First-principles data

Task: estimate the r²SCAN+rVV10 result for tetragonal (P4mm) PbZr0.5Ti0.5O3(001) sandwiched between short-circuited Ni(001) electrodes (17 cation planes thick, ending in PbO, ordered alloy, fcc Ni strained to fit the film, single domain, at the interface that the polarization points toward) (remark: not checked against measurements; an interface reacted).
Answer: areal density of contacts from the film's O to the electrode's Ni 3.1 per nm², shortest length of contacts from the film's O to the electrode's Ni 2.05 Å, mean length of contacts from the film's O to the electrode's Ni 2.05 Å, areal density of contacts from the film's Pb to the electrode's Ni 15.7 per nm², shortest length of contacts from the film's Pb to the electrode's Ni 2.61 Å and mean length of contacts from the film's Pb to the electrode's Ni 2.75 Å